TiCrO4 (Pmn21), +2.25% shear strain between [010] and [001] | DFT-PBE | density of states within about 0.4 eV of the Fermi energy: 0.188 states/eV per atom | spin polarization P close to the Fermi level: 100 % | largest local spin magnetic moment μ_spin: 2.241 μB
tetragonal NaGe₅ (P4̄2₁m), +2% uniaxial strain along [110], other dimensions held | DFT-r2SCAN | density of states within about 0.4 eV of the Fermi energy: 0.187 states/eV per atom | uniaxial stress σ (positive in tension): 2.677 GPa
CuRh2Se4 (Fd-3m), -0.8% biaxial strain in the (001) plane | DFT-PBEsol | density of states within about 0.4 eV of the Fermi energy: 0.437 states/eV per atom | total energy per atom referenced to zero strain: 1.078 meV atom⁻¹ | average in-plane stress (σxx + σyy)/2 (tensile > 0): -1.113 GPa
C36 NbCo2 (P63/mmc), +2.4% uniaxial strain along [1-100] | DFT-PBEsol | density of states within about 0.4 eV of the Fermi energy: 1.512 states/eV per atom | total energy per atom referenced to zero strain: 6.969 meV atom⁻¹ | uniaxial stress σ (positive in tension): 7.652 GPa
Tl6Sb5Bi (P-4m2) | optB88-vdW (remark: doubtful) | density of states within about 0.4 eV of the Fermi energy: 0.237 states/eV per atom
monoclinic Mo₃VSe₄Te₄ (Cm), +1% uniaxial strain along [100] | rev-vdW-DF2 | density of states within about 0.4 eV of the Fermi energy: 0.499 states/eV per atom | total energy per atom referenced to zero strain: 0.236 meV atom⁻¹ | uniaxial stress σ (positive in tension): 0.353 GPa
orthorhombic Sr₃NbRu₂O₉ (Cmmm), -1% biaxial strain in the (001) plane | DFT-PBE | density of states within about 0.4 eV of the Fermi energy: 0.353 states/eV per atom | spin polarization P close to the Fermi level: -42.20 % | largest local spin magnetic moment μ_spin: 1.075 μB | total energy per atom referenced to zero strain: 3.347 meV atom⁻¹ | average in-plane stress (σxx + σyy)/2 (tensile > 0): -3.819 GPa
V2WMoTe8 (P3m1), -0.5% biaxial strain in the (0001) plane | DFT-PBE | density of states within about 0.4 eV of the Fermi energy: 0.291 states/eV per atom | spin polarization P close to the Fermi level: -17.57 % | largest local spin magnetic moment μ_spin: 1.232 μB
hexagonal titanium aluminium carbide 312 (P6₃/mmc) | DFT-PBE | density of states within about 0.4 eV of the Fermi energy: 0.323 states/eV per atom
vanadium(IV) oxide(B), +5.4% shear strain between [010] and [001] | DFT-PBEsol | density of states within about 0.4 eV of the Fermi energy: 0.432 states/eV per atom | spin polarization P close to the Fermi level: 82.10 % | largest local spin magnetic moment μ_spin: 0.790 μB | total energy per atom referenced to zero strain: 6.543 meV atom⁻¹ | tangential stress: 3.516 GPa
PdTeSe (P21/c), +1.6% uniaxial strain along [001], other dimensions held | DFT (LDA) | density of states within about 0.4 eV of the Fermi energy: 0.570 states/eV per atom
hexagonal Ta₂NbC₃ (P6̄m2), -1% uniaxial strain along [0001] | DFT-r2SCAN | density of states within about 0.4 eV of the Fermi energy: 0.418 states/eV per atom
orthorhombic Mg₁₀AlAs (Amm2), +2.4% uniaxial strain along [010], other dimensions held | DFT-PBEsol | density of states within about 0.4 eV of the Fermi energy: 0.396 states/eV per atom | uniaxial stress σ (positive in tension): 1.609 GPa
tetragonal W₂Al (P4₂/mnm) | r2SCAN+SOC | density of states within about 0.4 eV of the Fermi energy: 0.494 states/eV per atom
B2 HgMn, +1% uniaxial strain along [001] | DFT-r2SCAN | density of states within about 0.4 eV of the Fermi energy: 0.440 states/eV per atom | largest local spin magnetic moment μ_spin: 4.051 μB; vs measured: unstrained HgMn (Pm-3m): ordered moment 3.9 μB (for Mn, neutron diffraction)
hexagonal ordered Ta₀.₅Nb₀.₅N (P6̄) | DFT-PBE (remark: doubtful) | density of states within about 0.4 eV of the Fermi energy: 0.135 states/eV per atom
orthorhombic Mo₂CrN₃ (Cmc2₁), -1.2% biaxial strain in the (001) plane | DFT-r2SCAN | density of states within about 0.4 eV of the Fermi energy: 0.604 states/eV per atom | total energy per atom referenced to zero strain: 5.046 meV atom⁻¹ | average in-plane stress (σxx + σyy)/2 (tensile > 0): -7.511 GPa
orthorhombic NbMo₃Se₈ (Pmm2), -0.75% biaxial strain in the (001) plane | vdW-DF2 (remark: doubtful) | density of states within about 0.4 eV of the Fermi energy: 0.276 states/eV per atom
trigonal ordered Mo₀.₅W₀.₅N (P3m1) | DFT-PBEsol | density of states within about 0.4 eV of the Fermi energy: 0.458 states/eV per atom
Mn2PCl (P4mm), on the lattice of Mn2AsCl | rev-vdW-DF2 (remark: doubtful) | density of states within about 0.4 eV of the Fermi energy: 0.420 states/eV per atom
trigonal Co₃Ag₂Cu (P3m1), +1.6% biaxial strain in the (0001) plane | DFT-PBE | density of states within about 0.4 eV of the Fermi energy: 0.855 states/eV per atom | spin polarization P close to the Fermi level: -61.41 % | largest local spin magnetic moment μ_spin: 1.754 μB | total energy per atom referenced to zero strain: 5.731 meV atom⁻¹ | average in-plane stress (σxx + σyy)/2 (tensile > 0): 4.018 GPa
WVO4 (Pmn21), +3% biaxial strain in the (010) plane, other dimensions held | DFT-PBE | density of states within about 0.4 eV of the Fermi energy: 0.447 states/eV per atom | spin polarization P close to the Fermi level: 42.23 % | largest local spin magnetic moment μ_spin: 1.706 μB | average in-plane stress (σxx + σyy)/2 (tensile > 0): 11.30 GPa
tetragonal RbZrFeAs₂ (I4̄m2), no spin | DFT (LDA) | density of states within about 0.4 eV of the Fermi energy: 0.929 states/eV per atom
tetragonal CuGe₂Pb₃O₆ (P4mm) | LDA+U (remark: doubtful) | density of states within about 0.4 eV of the Fermi energy: 0.137 states/eV per atom | spin polarization P close to the Fermi level: -10.90 %